Relaxed structures from a DFT study of Sc on Ga's site at the threading edge (a-type) dislocation in GaN (P63mc)

They can include metastable forms and reference structures, such as a clean host or a free molecule. Learned potentials proposed many of the starting structures, and made any amorphous part.

The defect in the dipole's cell (Ga339N340Sc, charge +2, net moment 2 μB), relaxed in r2SCAN:
680
Lattice="27.1054 0 -0.0001 1.511 27.6512 -0.0001 0 0 10.3674" pbc="T T T"
Ga 16.181 1.623 0
Ga 22.868 1.613 0
Ga 12.816 1.772 -0.001
Ga 26.253 1.757 0
Ga 2.56 1.936 -0.001
Ga 9.424 1.948 -0.001
Ga 5.996 2.113 -0.001
Ga 4.133 4.715 0.009
Ga 7.856 4.734 0.01
Ga 24.169 9.846 0
Ga 27.198 10.044 0.001
Ga 11.895 10.132 0
Ga 3.007 10.39 0
Ga 8.979 10.434 0
Ga 19.519 12.536 0
Ga 22.582 12.557 0
Ga 4.45 13.285 0.001
Ga 7.52 13.306 0.001
Ga 15.076 15.658 -0.001
Ga 26.985 15.763 0
Ga 12.08 15.864 0
Ga 2.896 15.98 0.001
Ga 9.05 16.023 0
Ga 5.971 16.066 0
Ga 16.721 18.404 0.004
Ga 25.341 18.466 0.005
Ga 13.696 18.603 0.001
Ga 1.276 18.684 0.002
Ga 10.624 18.75 0
Ga 4.38 18.8 0
Ga 7.509 18.821 0
Ga 17.469 23.895 0.001
Ga 24.603 23.915 0.002
Ga 14.12 24.083 0
Ga 27.973 24.108 0
Ga 19.334 26.517 0.003
Ga 22.732 26.519 0.003
Ga 15.931 26.669 0.001
Ga 26.151 26.674 0.001
Ga 2.45 26.848 0
Ga 12.547 26.843 0
N 5.208 7.797 1.935
N 6.786 7.809 1.936
N 17.976 9.812 1.943
N 21.079 9.775 1.943
N 24.175 9.855 1.943
N 14.904 9.955 1.945
N 11.874 10.145 1.944
N 27.216 10.054 1.943
N 3.038 10.379 1.925
N 8.942 10.422 1.926
N 5.989 10.655 1.911
N 19.526 12.553 1.935
N 22.576 12.574 1.935
N 16.505 12.705 1.94
N 25.582 12.775 1.938
N 13.51 12.916 1.943
N 1.436 13.069 1.936
N 10.534 13.139 1.937
N 4.438 13.298 1.931
N 7.527 13.319 1.931
N 21.038 15.273 1.919
N 18.054 15.428 1.932
N 24.017 15.472 1.931
N 15.088 15.685 1.943
N 26.97 15.784 1.94
N 12.091 15.882 1.941
N 2.884 15.994 1.938
N 9.06 16.035 1.939
N 5.97 16.073 1.939
N 19.595 18.091 1.911
N 22.465 18.11 1.911
N 16.705 18.437 1.944
N 25.353 18.496 1.943
N 13.691 18.622 1.943
N 1.28 18.697 1.942
N 4.382 18.804 1.943
N 7.511 18.824 1.944
N 10.626 18.759 1.944
N 18.645 21.14 1.947
N 23.412 21.162 1.947
N 15.501 21.301 1.947
N 26.572 21.343 1.946
N 19.522 1.53 1.963
N 16.189 1.589 1.966
N 22.862 1.576 1.965
N 12.815 1.748 1.964
N 26.254 1.728 1.964
N 2.563 1.911 1.966
N 9.42 1.927 1.967
N 5.996 2.089 1.975
N 17.881 4.278 1.958
N 21.166 4.263 1.958
N 24.477 4.336 1.96
N 14.583 4.373 1.96
N 0.735 4.496 1.965
N 11.239 4.537 1.966
N 4.172 4.708 1.978
N 7.816 4.728 1.979
N 19.524 7.007 1.951
N 22.737 7.029 1.951
N 16.32 7.073 1.952
N 25.963 7.144 1.953
N 13.114 7.214 1.954
N 2.103 7.361 1.95
N 9.883 7.414 1.951
N 12.319 21.448 1.95
N 2.677 21.485 1.95
N 9.116 21.539 1.951
N 5.899 21.553 1.951
N 21.032 23.636 2.015
N 17.507 23.877 1.974
N 24.565 23.893 1.973
N 14.131 24.064 1.961
N 27.963 24.083 1.961
N 4.202 24.225 1.959
N 10.806 24.213 1.959
N 7.508 24.27 1.958
N 19.348 26.461 1.975
N 22.718 26.461 1.975
N 15.936 26.637 1.965
N 26.146 26.637 1.965
N 2.447 26.816 1.963
N 12.551 26.817 1.963
N 5.833 26.969 1.965
N 9.18 26.97 1.965
Ga 17.849 0.678 2.593
Ga 21.195 0.677 2.593
Ga 14.47 0.829 2.592
Ga 24.588 0.826 2.593
Ga 0.89 1 2.594
Ga 11.085 1.004 2.593
Ga 4.309 1.168 2.592
Ga 7.681 1.17 2.592
Ga 16.217 3.439 2.591
Ga 19.521 3.381 2.591
Ga 22.832 3.424 2.591
Ga 12.883 3.587 2.593
Ga 26.185 3.563 2.593
Ga 2.48 3.743 2.601
Ga 9.504 3.762 2.6
Ga 5.996 3.958 2.607
Ga 17.908 6.121 2.59
Ga 21.136 6.105 2.59
Ga 14.685 6.216 2.59
Ga 24.375 6.175 2.591
Ga 0.526 6.328 2.593
Ga 11.453 6.374 2.593
Ga 3.798 6.511 2.606
Ga 8.197 6.535 2.607
Ga 19.519 8.844 2.592
Ga 16.401 8.913 2.593
Ga 22.651 8.864 2.592
Ga 25.759 8.978 2.595
Ga 13.325 9.057 2.594
Ga 1.699 9.188 2.601
Ga 10.295 9.249 2.6
Ga 4.607 9.574 2.608
Ga 7.385 9.592 2.608
Ga 17.978 11.641 2.592
Ga 21.058 11.599 2.592
Ga 24.134 11.683 2.593
Ga 14.945 11.797 2.592
Ga 27.152 11.897 2.592
Ga 11.948 11.999 2.592
Ga 3.006 12.207 2.595
Ga 8.977 12.252 2.595
Ga 5.989 12.423 2.598
Ga 19.509 14.359 2.592
Ga 22.579 14.381 2.592
Ga 16.498 14.533 2.59
Ga 25.584 14.603 2.59
Ga 13.525 14.765 2.59
Ga 1.438 14.902 2.591
Ga 10.532 14.974 2.591
Ga 4.447 15.107 2.594
Ga 7.509 15.129 2.593
Ga 21.037 17.041 2.59
Ga 18.049 17.231 2.591
Ga 24.022 17.275 2.591
Ga 15.128 17.528 2.592
Ga 26.94 17.618 2.593
Ga 12.116 17.72 2.59
Ga 2.862 17.817 2.592
Ga 5.954 17.896 2.591
Ga 9.054 17.861 2.59
Ga 19.827 19.844 2.577
Ga 22.232 19.864 2.576
Ga 16.97 20.261 2.59
Ga 25.095 20.313 2.59
Ga 1.121 20.52 2.587
Ga 13.856 20.453 2.585
Ga 4.31 20.632 2.587
Ga 10.692 20.59 2.587
Ga 7.505 20.653 2.588
Ga 19.16 22.936 2.611
Ga 22.907 22.955 2.61
Ga 15.751 23.125 2.588
Ga 26.33 23.164 2.589
Ga 2.57 23.314 2.588
Ga 12.427 23.281 2.587
Ga 5.867 23.386 2.588
Ga 9.143 23.373 2.588
Ga 21.032 25.549 2.601
Ga 17.593 25.722 2.589
Ga 24.479 25.735 2.589
Ga 14.201 25.899 2.59
Ga 27.892 25.915 2.591
Ga 4.171 26.064 2.59
Ga 7.507 26.111 2.59
Ga 10.835 26.053 2.59
N 17.911 6.127 4.543
N 21.13 6.113 4.543
N 14.707 6.218 4.543
N 24.353 6.182 4.543
N 0.455 6.325 4.542
N 11.528 6.366 4.543
N 3.571 6.493 4.528
N 8.43 6.514 4.529
N 19.517 8.841 4.536
N 16.402 8.905 4.536
N 22.646 8.861 4.536
N 13.339 9.042 4.536
N 25.746 8.968 4.535
N 1.668 9.166 4.535
N 10.329 9.223 4.536
N 4.543 9.539 4.51
N 7.452 9.557 4.511
N 17.968 11.629 4.531
N 21.058 11.592 4.531
N 24.143 11.671 4.531
N 14.938 11.781 4.533
N 27.161 11.88 4.532
N 11.941 11.977 4.535
N 3.007 12.193 4.525
N 8.978 12.236 4.526
N 5.99 12.377 4.516
N 19.501 14.346 4.523
N 22.59 14.368 4.523
N 16.494 14.525 4.529
N 25.592 14.596 4.528
N 13.517 14.745 4.534
N 1.446 14.889 4.53
N 10.523 14.958 4.531
N 4.454 15.086 4.527
N 7.501 15.107 4.527
N 21.039 17.012 4.503
N 18.086 17.244 4.517
N 23.99 17.288 4.517
N 15.149 17.516 4.536
N 26.922 17.61 4.534
N 12.121 17.708 4.536
N 2.857 17.807 4.534
N 9.05 17.85 4.535
N 5.95 17.887 4.534
N 20.241 19.859 4.524
N 21.821 19.871 4.523
N 17.133 20.248 4.542
N 24.936 20.303 4.542
N 13.905 20.449 4.545
N 28.179 20.52 4.544
N 4.295 20.635 4.542
N 10.704 20.59 4.543
N 7.503 20.656 4.542
N 5.864 23.401 4.549
N 9.144 23.387 4.549
N 17.845 0.7 4.559
N 21.198 0.701 4.559
N 14.468 0.854 4.556
N 24.589 0.856 4.555
N 0.891 1.032 4.557
N 11.083 1.031 4.557
N 4.315 1.206 4.562
N 7.675 1.206 4.563
N 19.52 3.397 4.552
N 22.832 3.444 4.552
N 16.216 3.456 4.552
N 12.886 3.605 4.553
N 26.182 3.587 4.553
N 2.475 3.768 4.563
N 9.509 3.782 4.563
N 5.996 4.027 4.58
N 19.201 22.941 4.585
N 22.867 22.961 4.584
N 15.774 23.128 4.556
N 26.308 23.17 4.555
N 2.561 23.331 4.55
N 12.435 23.293 4.551
N 21.032 25.579 4.585
N 17.599 25.744 4.557
N 24.474 25.761 4.556
N 14.204 25.921 4.555
N 27.888 25.943 4.555
N 4.173 26.093 4.555
N 7.506 26.135 4.554
N 10.832 26.078 4.555
Ga 4.882 7.719 5.098
Ga 7.116 7.736 5.1
Ga 16.186 1.616 5.182
Ga 19.521 1.556 5.184
Ga 22.863 1.606 5.183
Ga 12.818 1.77 5.183
Ga 26.251 1.755 5.183
Ga 2.558 1.933 5.184
Ga 9.426 1.944 5.184
Ga 5.996 2.115 5.183
Ga 17.882 4.293 5.18
Ga 21.163 4.28 5.18
Ga 14.592 4.386 5.179
Ga 24.467 4.354 5.18
Ga 0.712 4.506 5.179
Ga 11.263 4.543 5.178
Ga 4.125 4.726 5.188
Ga 7.865 4.744 5.188
Ga 19.523 7.011 5.18
Ga 22.721 7.033 5.18
Ga 16.334 7.074 5.179
Ga 25.912 7.145 5.179
Ga 13.167 7.21 5.178
Ga 1.946 7.352 5.185
Ga 10.044 7.401 5.185
Ga 17.974 9.803 5.183
Ga 21.075 9.768 5.183
Ga 24.166 9.847 5.184
Ga 14.912 9.943 5.182
Ga 27.194 10.045 5.184
Ga 11.898 10.133 5.183
Ga 3.009 10.381 5.182
Ga 8.975 10.423 5.182
Ga 5.991 10.587 5.172
Ga 19.519 12.536 5.185
Ga 22.581 12.558 5.186
Ga 16.496 12.69 5.183
Ga 25.59 12.762 5.183
Ga 13.502 12.896 5.182
Ga 1.444 13.06 5.182
Ga 10.53 13.129 5.182
Ga 4.451 13.275 5.183
Ga 7.518 13.296 5.183
Ga 21.039 15.244 5.19
Ga 18.051 15.413 5.186
Ga 24.022 15.458 5.187
Ga 15.078 15.661 5.183
Ga 26.982 15.767 5.184
Ga 12.082 15.865 5.183
Ga 2.896 15.978 5.184
Ga 9.049 16.02 5.184
Ga 5.97 16.063 5.183
Ga 19.643 18.075 5.199
Ga 22.422 18.094 5.2
Ga 16.728 18.412 5.19
Ga 25.334 18.475 5.191
Ga 13.699 18.605 5.186
Ga 1.273 18.685 5.186
Ga 10.625 18.75 5.184
Ga 4.379 18.799 5.184
Ga 7.508 18.82 5.183
Ga 18.82 21.127 5.193
Ga 23.24 21.151 5.193
Ga 15.564 21.29 5.184
Ga 26.512 21.338 5.185
Ga 12.336 21.449 5.181
Ga 2.66 21.492 5.181
Ga 9.118 21.544 5.181
Ga 5.894 21.56 5.181
Ga 21.032 23.708 5.225
Ga 17.506 23.909 5.186
Ga 24.567 23.929 5.186
Ga 14.133 24.082 5.182
Ga 27.961 24.107 5.183
Ga 4.202 24.245 5.182
Ga 10.805 24.229 5.181
Ga 7.507 24.285 5.181
Ga 19.339 26.5 5.185
Ga 22.727 26.502 5.185
Ga 15.934 26.667 5.185
Ga 26.148 26.672 5.185
Ga 2.448 26.845 5.184
Ga 12.55 26.841 5.183
Ga 5.837 26.992 5.182
Ga 9.175 26.991 5.182
N 19.522 1.531 7.149
N 16.188 1.591 7.148
N 22.863 1.578 7.148
N 12.814 1.749 7.148
N 26.256 1.729 7.147
N 17.881 4.279 7.142
N 21.166 4.264 7.142
N 24.477 4.337 7.143
N 14.583 4.373 7.144
N 0.735 4.496 7.147
N 11.239 4.536 7.148
N 19.525 7.008 7.135
N 22.737 7.029 7.136
N 16.32 7.074 7.136
N 25.962 7.144 7.138
N 13.115 7.213 7.139
N 2.104 7.359 7.144
N 9.882 7.412 7.145
N 5.214 7.799 7.149
N 17.977 9.814 7.127
N 21.079 9.777 7.127
N 24.174 9.857 7.127
N 14.904 9.954 7.129
N 11.874 10.145 7.129
N 27.216 10.053 7.127
N 3.038 10.379 7.113
N 8.942 10.422 7.113
N 5.989 10.658 7.089
N 19.527 12.558 7.12
N 22.575 12.579 7.119
N 16.504 12.704 7.124
N 25.583 12.775 7.122
N 13.509 12.915 7.127
N 1.437 13.068 7.121
N 10.534 13.138 7.121
N 4.438 13.299 7.114
N 7.528 13.32 7.114
N 21.038 15.291 7.108
N 18.049 15.429 7.118
N 24.022 15.472 7.117
N 15.084 15.682 7.126
N 26.974 15.781 7.124
N 12.089 15.881 7.125
N 2.885 15.993 7.122
N 9.06 16.035 7.122
N 5.971 16.073 7.122
N 19.575 18.113 7.103
N 22.486 18.131 7.103
N 16.692 18.434 7.126
N 25.366 18.493 7.125
N 13.685 18.62 7.127
N 1.286 18.696 7.126
N 4.384 18.804 7.127
N 7.511 18.824 7.127
N 10.624 18.759 7.127
N 18.58 21.136 7.111
N 23.474 21.158 7.112
N 15.487 21.298 7.134
N 26.585 21.341 7.133
N 12.313 21.449 7.133
N 2.682 21.485 7.133
N 9.114 21.539 7.134
N 5.9 21.553 7.134
N 17.483 23.893 7.145
N 24.588 23.908 7.144
N 14.124 24.067 7.142
N 27.969 24.086 7.142
N 4.204 24.226 7.142
N 10.804 24.214 7.142
N 7.508 24.271 7.142
N 15.934 26.641 7.149
N 26.149 26.641 7.149
N 2.448 26.818 7.147
N 12.55 26.818 7.147
N 5.833 26.97 7.149
N 9.179 26.971 7.149
N 2.564 1.913 7.152
N 9.419 1.928 7.152
N 5.996 2.089 7.159
N 4.172 4.71 7.16
N 7.816 4.73 7.161
N 6.779 7.811 7.15
N 21.032 23.639 7.228
N 19.34 26.467 7.154
N 22.726 26.467 7.154
Ga 19.911 19.935 7.693
Ga 22.147 19.953 7.692
Ga 17.845 0.682 7.777
Ga 21.198 0.681 7.777
Ga 14.468 0.831 7.776
Ga 24.59 0.829 7.776
Ga 0.891 1.002 7.777
Ga 11.083 1.006 7.777
Ga 4.309 1.169 7.775
Ga 7.681 1.171 7.775
Ga 16.216 3.441 7.774
Ga 19.521 3.382 7.775
Ga 22.833 3.425 7.775
Ga 12.881 3.589 7.775
Ga 26.187 3.565 7.776
Ga 2.483 3.749 7.78
Ga 9.5 3.767 7.779
Ga 5.996 3.961 7.781
Ga 17.908 6.122 7.774
Ga 21.136 6.106 7.774
Ga 14.685 6.216 7.774
Ga 24.376 6.176 7.774
Ga 0.53 6.328 7.771
Ga 11.45 6.374 7.77
Ga 3.825 6.527 7.772
Ga 8.17 6.55 7.772
Ga 19.52 8.845 7.776
Ga 16.401 8.914 7.776
Ga 22.651 8.865 7.776
Ga 25.759 8.979 7.778
Ga 13.324 9.057 7.777
Ga 1.701 9.186 7.78
Ga 10.294 9.247 7.779
Ga 4.612 9.559 7.761
Ga 7.38 9.577 7.761
Ga 17.979 11.643 7.776
Ga 21.058 11.602 7.776
Ga 24.133 11.686 7.776
Ga 14.945 11.797 7.775
Ga 27.153 11.896 7.775
Ga 11.947 11.998 7.775
Ga 3.008 12.205 7.774
Ga 8.975 12.25 7.773
Ga 5.989 12.421 7.773
Ga 19.51 14.369 7.775
Ga 22.577 14.391 7.775
Ga 16.497 14.534 7.774
Ga 25.585 14.604 7.774
Ga 13.523 14.763 7.773
Ga 1.441 14.9 7.774
Ga 10.53 14.973 7.774
Ga 4.448 15.107 7.776
Ga 7.509 15.129 7.775
Ga 21.037 17.081 7.763
Ga 18.052 17.243 7.773
Ga 24.02 17.285 7.774
Ga 15.124 17.526 7.774
Ga 26.945 17.615 7.775
Ga 12.112 17.718 7.773
Ga 2.865 17.817 7.775
Ga 5.955 17.896 7.774
Ga 9.053 17.86 7.774
Ga 16.966 20.254 7.773
Ga 25.099 20.306 7.773
Ga 1.127 20.519 7.77
Ga 13.849 20.452 7.769
Ga 4.312 20.632 7.771
Ga 10.689 20.59 7.77
Ga 7.505 20.653 7.771
Ga 19.086 22.908 7.774
Ga 22.979 22.93 7.773
Ga 15.736 23.123 7.769
Ga 26.344 23.162 7.769
Ga 2.573 23.315 7.77
Ga 12.423 23.281 7.77
Ga 5.868 23.386 7.771
Ga 9.142 23.374 7.771
Ga 21.032 25.584 7.769
Ga 17.588 25.728 7.778
Ga 24.484 25.741 7.779
Ga 14.199 25.901 7.774
Ga 27.894 25.917 7.775
Ga 4.172 26.064 7.773
Ga 7.507 26.112 7.773
Ga 10.834 26.054 7.773
N 17.836 0.714 9.744
N 21.208 0.715 9.743
N 14.465 0.856 9.74
N 24.592 0.859 9.739
N 0.894 1.037 9.741
N 11.08 1.035 9.741
N 4.315 1.208 9.746
N 7.675 1.208 9.746
N 19.52 3.4 9.736
N 22.835 3.45 9.735
N 16.212 3.461 9.735
N 12.883 3.607 9.737
N 26.185 3.589 9.737
N 2.482 3.777 9.745
N 9.502 3.791 9.746
N 17.91 6.128 9.727
N 21.131 6.115 9.727
N 14.701 6.22 9.727
N 24.359 6.184 9.727
N 0.467 6.323 9.723
N 11.515 6.364 9.723
N 3.63 6.502 9.717
N 8.368 6.523 9.717
N 19.517 8.841 9.72
N 16.4 8.905 9.72
N 22.648 8.861 9.719
N 13.333 9.041 9.719
N 25.752 8.968 9.718
N 1.68 9.166 9.718
N 10.318 9.223 9.719
N 4.564 9.557 9.687
N 7.432 9.577 9.687
N 17.968 11.629 9.715
N 21.058 11.591 9.714
N 24.145 11.671 9.714
N 14.936 11.78 9.717
N 27.165 11.878 9.716
N 11.937 11.975 9.719
N 3.013 12.193 9.707
N 8.973 12.237 9.707
N 5.99 12.394 9.694
N 19.501 14.345 9.706
N 22.59 14.367 9.706
N 16.493 14.524 9.713
N 25.593 14.594 9.713
N 13.514 14.742 9.718
N 1.449 14.886 9.714
N 10.521 14.957 9.715
N 4.454 15.09 9.71
N 7.502 15.112 9.71
N 21.04 17.012 9.681
N 18.084 17.243 9.705
N 23.992 17.287 9.705
N 15.143 17.51 9.72
N 26.928 17.604 9.718
N 12.117 17.706 9.72
N 2.859 17.807 9.718
N 5.95 17.889 9.718
N 9.05 17.851 9.718
N 20.241 19.868 9.744
N 21.82 19.88 9.744
N 17.108 20.232 9.734
N 24.961 20.287 9.733
N 13.895 20.446 9.729
N 28.188 20.518 9.728
N 4.298 20.635 9.726
N 10.7 20.589 9.727
N 7.503 20.656 9.726
N 19.059 22.898 9.73
N 23.009 22.923 9.73
N 15.741 23.128 9.738
N 26.34 23.171 9.737
N 2.569 23.331 9.734
N 12.426 23.293 9.734
N 5.866 23.402 9.732
N 9.142 23.387 9.732
N 17.593 25.742 9.747
N 21.033 25.654 9.742
N 24.48 25.759 9.746
N 14.199 25.924 9.739
N 27.893 25.945 9.739
N 4.174 26.094 9.739
N 7.506 26.136 9.738
N 10.83 26.08 9.739
N 5.996 4.031 9.761
Sc 21.031 23.64 10.266
Ga 19.521 1.558 10.365
Ga 17.881 4.294 10.364
Ga 21.164 4.282 10.364
Ga 14.589 4.388 10.363
Ga 24.469 4.356 10.364
Ga 0.714 4.504 10.365
Ga 11.261 4.541 10.364
Ga 19.522 7.012 10.363
Ga 22.723 7.034 10.363
Ga 16.332 7.074 10.363
Ga 25.917 7.145 10.362
Ga 13.162 7.211 10.361
Ga 1.947 7.35 10.364
Ga 10.044 7.401 10.364
Ga 4.798 7.805 10.356
Ga 7.198 7.825 10.357
Ga 17.973 9.803 10.366
Ga 21.075 9.768 10.366
Ga 14.909 9.942 10.366
Ga 5.992 10.627 10.366
Ga 16.496 12.689 10.366
Ga 25.591 12.761 10.366
Ga 13.501 12.894 10.365
Ga 1.445 13.059 10.366
Ga 10.529 13.129 10.366
Ga 21.039 15.247 10.364
Ga 18.052 15.414 10.365
Ga 24.021 15.459 10.365
Ga 19.647 18.092 10.351
Ga 22.417 18.111 10.352
Ga 18.792 21.096 10.365
Ga 23.267 21.121 10.365
Ga 15.552 21.288 10.361
Ga 26.523 21.336 10.361
Ga 12.331 21.45 10.365
Ga 2.664 21.492 10.365
Ga 9.117 21.544 10.365
Ga 5.895 21.561 10.365
Ga 4.206 24.246 10.365
Ga 10.801 24.23 10.365
Ga 7.507 24.286 10.365
Ga 5.837 26.993 10.366
Ga 9.175 26.992 10.366
